DFT results

* ordered Hf$_{0.5}$Zr$_{0.5}$O$_{2}$ in Pc, substitutional magnesium on the hafnium site complexed with substitutional titanium on the hafnium site, polar orthorhombic phase, Hf and Zr in alternate (001) planes, charge -2, atom: O with 1 Ti at 1.80 Å, 1 Zr at 2.21 Å and 1 Mg at 2.30 Å, 1.8 Å from the defect: HSE06 ΔSCF on r²SCAN geometries (remark: such values missed their lab check) core-level O 1s binding-energy shift (relative to the same site in the perfect crystal) -0.42 eV, core-level O 1s binding-energy shift (relative to the mean over O's sites in the perfect crystal) -0.67 eV
* cubic W in Im-3m, indium impurity atom on the (110) facet, surface: vicinal (5 4 -1) (no reconstruction), step-edge direction: [1-11], terrace width: 11.6 Å, coverage: 1 In per 8.2 Å of step: r²SCAN+rVV10 on rescaled PBEsol geometries (remark: this method missed its lab check) binding energy to the step (from its best terrace site to its best step site, positive if it gathers at steps) 0.36 eV, change in the step energy per length (on moving the In from the terrace to the step) -44 meV/Å, log10 of the ratio of its best step site's occupancy to its best terrace site's (dilute Boltzmann estimate at 25 °C) 6.1, log10 of the ratio of its best step site's occupancy to its best terrace site's (dilute Boltzmann estimate at 200 °C) 3.8, log10 of the ratio of its best step site's occupancy to its best terrace site's (dilute Boltzmann estimate at 400 °C) 2.7
* elementary step H$_{2}$O(ads) + Cl(ads) → HCl(ads) + OH(ads) on NiSi(010) (Ni/Si termination, axes b < a < c): RPBE//rev-vdW-DF2 (remark: not checked against measurements) reaction energy (each species adsorbed separately) 0.42 eV
* baddeleyite (ZrO$_{2}$), substitutional magnesium on the zirconium site complexed with substitutional tantalum on the zirconium site, charge -2, spin 1/2, about C1 symmetry, nucleus: O with 1 Ta at 2.02 Å and 2 Zr at 2.09 to 2.14 Å, 2.02 Å from the atom with the most spin: PBEsol on HSE06 geometries isotropic ¹⁷O hyperfine coupling a 2.82 MHz, axial ¹⁷O hyperfine coupling b (A∥ = a + 2b) -1.95 MHz, quadrupole coupling eQVzz/h of ¹⁷O -1.43 MHz, net spin on the atom (in its Voronoi cell) 0.028 electrons
* amorphous ternary oxide containing indium and gallium in a mole ratio of 1 to 1, O atom (bonded to 1 In and 2 Ga; 3.40 Å from the defect) at an O vacancy holding two H (charge +2; as one H on metal and a hydroxyl; the missing O was bonded to 3 Ga; nearest metals Ga at 1.9 Å, Ga at 2.0 Å, Ga at 2.4 Å, In at 3.3 Å and Ga at 3.3 Å): LAK on r²SCAN geometries (remark: such values missed their lab check; a learned potential made the glass) quadrupole coupling C_Q of ¹⁷O 4.81 MHz
* tetragonal polymorph of Hf$_{0.5}$Zr$_{0.5}$O$_{2}$ (P42/nmc) with titanium replacing 12.5% of the host cations, polar-phase (111) in-plane lattice, ε$_{∥}$ = -2%, this phase in its lowest-energy epitaxial orientation, single quasirandom Hf$_{14}$Zr$_{14}$Ti$_{4}$O$_{64}$ supercell: r²SCAN (remark: the same calculation in r2SCAN+rVV10 missed its lab check; the tetragonal cell is distorted, and is tetragonal only on average; linear only in small fields) mean static permittivity (at fixed strain) 39.0, static permittivity normal to the film (at fixed strain, with its fourfold axis at about 55° to the film's normal) 43.9, lowest principal static permittivity (at fixed strain) 19.3, middle principal static permittivity (at fixed strain) 41.1, highest principal static permittivity (at fixed strain) 56.5
* Al(C$_{2}$H$_{5}$)$_{3}$* dissociation to Al(C$_{2}$H$_{5}$)$_{2}$* and C$_{2}$H$_{5}$* on the Al-terminated Al$_{3}$Ti(110) surface at a precoverage of 10.0 Cl nm⁻², 1.4 nm² of surface per periodic cell: r²SCAN+rVV10//rev-vdW-DF2 (remark: the same calculation in rev-vdW-DF2 missed its lab check on clean surfaces' barriers; the surface itself rearranges; the layer has a lower arrangement that the search missed; may include a further rebuilding of the surface; no saddle was found on the path) energy of the proposed path's top above the adsorbed reactant 0.39 eV
* Ga/Gd co-doped rocksalt AlN with 12.5% Ga and 12.5% Gd on the cation sites, unstressed, disorder represented by a single Al$_{36}$Ga$_{6}$Gd$_{6}$N$_{48}$ quasirandom cell: LDA (remark: the same calculation in r2SCAN+rVV10 missed its lab check) energy relative to the wurtzite phase 343.5 meV per formula unit
* a Ga vacancy near the interface of SiO2 on GaN(1-100), 4.3 Å into the GaN from interface 2, at a site bonded to 4 N, Fermi level at the VBM of GaN, against α-Ga: r²SCAN (remark: one site in one model; the defect moves or rebonds away from this site; not checked against measurements) formation energy (charge +1) 7.34 eV
* a single Pd adatom at a close-packed step of Cu(100): r²SCAN+rVV10 (remark: this method missed its lab check on metal adatoms) adsorption energy at the step's foot, from the free atom (negative if bound) -4.473 eV
* phosphorus adatom on rhodium (111): transition-state theory on RPBE with PBEsol's prefactor (remark: the same calculation in r2SCAN+rVV10 missed its lab check on barriers) rate per path of hopping in the easiest direction (25 °C) 300000 s⁻¹, rate per path of hopping in the easiest direction (100 °C) 8.6e+06 s⁻¹, rate per path of hopping in the easiest direction (250 °C) 4e+08 s⁻¹, rate per path of hopping in the easiest direction (400 °C) 3.3e+09 s⁻¹
* α-cristobalite SiO$_{2}$(101) surface with 4.9 NH$_{2}$ groups per nm², etch step (*O)3Si(NH2) + HF(g) → (*O)3SiF + NH3(g) (HF replacing NH2), computational cell spanning 1.63 nm² in the surface plane: HSE06-D3(BJ)//r²SCAN+rVV10 with a ωB97M-V cluster correction (remark: not checked against measurements; the surface is metastable, as it has a lower form) adsorption energy before reaction (negative if bound) -0.61 eV, reaction energy (from the separated reactants to the separated products) -0.65 eV, reaction energy (from the separated reactants to the adsorbed products, before desorption) -1.02 eV, desorption energy of the gaseous product 0.37 eV